compound & space group & system & functional & result \\
\hline
C$_8$H$_7$N$_3$O$_4$ & P$\bar{1}$, no. 2 & - & r2SCAN+rVV10 & m*$_{DOS}$ (electrons) 6.5 m₀; effective density of states for electrons at T = 300 K 4.1e+20 cm⁻³; E$_{CB2}$ − E$_{CB1}$ 0.02 eV; m$_h$ 10 m₀; effective hole mass for density of states calculations 13 m₀; 300 K effective density of valence-band states N$_V$ 1.1e+21 cm⁻³ \\
Pd3 Pt1 Zn1 & C2/c, no. 15 & - & r²SCAN & D(E$_F$) with spin-orbit interaction 0.98 per eV per atom \\
Cl6 Fe2 Li1 & C2, no. 5 & - & r2SCAN+U+rVV10 & effective mass of electrons along the crystallographic c axis 7.5 m₀ \\
FrPdF5 & Imma & - & r²SCAN & mean Bader effective charge Q$_B$ of Fr 0.98 e; mean Bader effective charge Q$_B$ of Pd 1.91 e; mean Bader effective charge Q$_B$ of F -0.58 e \\
Sr6BiAs2I3 & C2/m & - & r2SCAN+rVV10 & E$_f$ -1.62 eV atom⁻¹ \\
C3 Fe2 La1 & Cmcm, no. 63 & - & r²SCAN & PDOS(E$_F$) of lanthanum 5d orbitals per eV per atom of La 0.070; PDOS(E$_F$) of lanthanum 4f orbitals per eV per atom of La 0.017; PDOS(E$_F$) of iron 3d orbitals per eV per atom of Fe 0.12; PDOS(E$_F$) of carbon 2p orbitals per eV per atom of C 0.038 \\
C14H14AgN5O2 & P2/c & - & r2SCAN+rVV10 & calculated direct gap E$_g$^dir 1.47 eV \\
Gd2MgCrO6 & P-1 & - & r2SCAN+U & hole mass 12° off [011] 3.6 m₀; hole mass 13° off [110] 5.3 m₀ \\
C$_5$H$_3$NO$_5$ & C2/c, no. 15 & - & HSE06 & calculated electronic band gap 3.30 eV \\
Fe2 Ir1 Zr3 & P4/mmm, no. 123 & - & r²SCAN & L* value 77; a* 1; CIE b* 3; chroma C* 3 \\
KMnSnCl5 & C2/c & - & r2SCAN+U+rVV10 & minimum Mn–Cl interatomic distance 2.36 Å; minimum Sn–Cl interatomic distance 2.73 Å; minimum K–Cl interatomic distance 3.05 Å \\
H1 O8 Rb3 Te2 & C2/m, no. 12 & - & r2SCAN shifted to the HSE06 gap & refractive index at 589 nm nearly normal to the ab plane 1.64; refractive index n$_b$ at 589 nm 1.69; principal refractive index at 589 nm (4° from a) 1.72 \\
Sc5NiAl4 & P4/mmm & - & r²SCAN & density of states at the Fermi level 0.41 per eV per atom \\
double perovskite AgTlCs$_2$Cl$_6$ & - & - & r2SCAN+rVV10 & E$_f$ -1.55 eV atom⁻¹ \\
Ca1 Cd2 O6 Te1 & P2$_1$/c, no. 14 & - & HSE06 & calculated direct gap E$_g$^dir 3.45 eV; bandgap calculated with spin–orbit coupling (SOC) 3.45 eV; calculated smallest direct gap including spin–orbit coupling (SOC) 3.45 eV \\
Ba2 Ca1 Mg16 & R3m, no. 160 & - & r²SCAN & number of electrons in occupied 5p states per Ba atom 6.0; occupied Ba 5p band centre relative to E$_F$ -13.87 eV \\
Ca3 Si4 Sr2 & P2$_1$/c, no. 14 & - & r²SCAN & number of electrons in occupied 3p states per Si atom 3.8; occupied Si 3p band centre relative to E$_F$ -1.62 eV \\
F6 Fr1 W1 & C2/c, no. 15 & - & r2SCAN+U & ΔE$_{hull}$ 0.0 meV per atom; crystal density 5.40 g/cm3 \\
Dy1 Nd2 S6 Tl3 & C2/m, no. 12 & - & r2SCAN+rVV10 & number of electrons in occupied 6s states per Tl atom 1.9; Tl 6s-band center vs. VBM (occupied states) -4.52 eV; number of electrons in occupied 6p states per Tl atom 0.9; number of electrons in occupied 5d states per Nd atom 1.8; number of electrons in occupied 5d states per Dy atom 1.8; number of electrons in occupied 3p states per S atom 4.7 \\
Ba1 Pt2 Sb1 Sn1 & P2$_1$/m, no. 11 & tin-119 Mössbauer spectra & r²SCAN & δ(Sn) relative to CaSnO$_3$ or SnO$_2$ 1.81 mm/s; QS(Sn) 0.89 mm/s; electric field gradient V$_{zz}$ at Sn -10.7 ×10²¹ V/m²; quadrupole asymmetry parameter for tin 0.21 \\
C1 Ni1 Sc2 Zn1 & P4/mmm, no. 123 & - & r²SCAN & L* value 75; a* -3; CIE b* 1; chroma C* 3 \\
Cr1 La1 O6 Ti1 & P$\bar{3}$1c, no. 163 & - & r2SCAN+U & local magnetic moment on Cr 0.99 μ_B; local magnetic moment on O -0.03 μ_B \\
Co3 Ni1 Pt4 & I4/mmm, no. 139 & - & r²SCAN & E$_f$ -0.14 eV atom⁻¹ \\
K1 Mg1 Na1 O2 & C2/c, no. 15 & - & r²SCAN & m*$_{DOS}$ (electrons) 0.40 m₀; effective density of states for electrons at T = 300 K 6.4e+18 cm⁻³; E$_{CB2}$ − E$_{CB1}$ 2.35 eV; m$_h$ 6.1 m₀; effective hole mass for density of states calculations 7.1 m₀; 300 K effective density of valence-band states N$_V$ 4.8e+20 cm⁻³ \\